HfNbO4 (P-4m2), uniaxially strained by +2% along [001] | GGA-PBEsol | mean density of states in a window of roughly ±0.2 eV centred on EF: 0.653 states/eV per atom | total energy per atom referenced to zero strain: 3.308 meV/atom | axial stress under uniaxial loading (tensile positive): 5.427 GPa
TiSi (Cmmm), +1.5% biaxial strain parallel to (001) | LDA | calculated Eg: 0.0 eV [experiment: unstrained TiSi (Pnma): band gap = 0 eV (metallic, no gap)]
HSbTe3 (R-3) | PBE+D3(BJ) | calculated Eg: 0.0 eV
Pb3In2O5F2 (I4/mmm) | r²SCAN | calculated Eg: 2.3 eV
ZrPtS2Te2 (Cm) | GGA-PBEsol | mean density of states in a window of roughly ±0.4 eV centred on EF: 0.269 states/eV per atom
ordered Mg0.5Zn0.5O (R-3m), -4.5% biaxial strain parallel to (0001) | GGA-PBEsol | frequency of the lowest Γ-point optical mode (negative values denote imaginary frequencies): 178.2 1/cm | ⟨ε∞⟩: 3.917
ordered Sn0.5Ge0.5Te (C2/m), +0.75% biaxial strain parallel to (100) | PET-MAD-S 1.6 (machine-learned potential) | total energy per atom referenced to zero strain: 0.558 meV/atom | average in-plane normal stress (+ tensile, − compressive): 0.391 GPa
Pb2TiSnO6 (I4/m), -0.5% biaxial strain parallel to (110) | LDA (remark: doubtful) | reciprocal of the direction-averaged inverse hole effective mass: 0.850 m_0